According to r2SCAN+U, NdCuO3 (R-3c) (remark: 4f moments left out) has a highest magnetic moment on any atom of 0.81 μ_B, a magnetization of 0.00 T and an energy of the lowest non-ferromagnetic order relative to the ferromagnetic state of -202 meV per magnetic atom.
At the r2SCAN+rVV10 level, a neutral Bi vacancy in Bi4MgS7 (P-3m1) shows a change in net magnetic moment per vacancy of 1 μ_B.
According to r2SCAN, ScInI6 (P-31m) has a shear modulus μ of 3 GPa and a modulus of elasticity in tension of 9 GPa.
According to r2SCAN, the C51O(10-11) surface (R3) (remark: may be polar) has a γ_surf of 3.97 J/m2.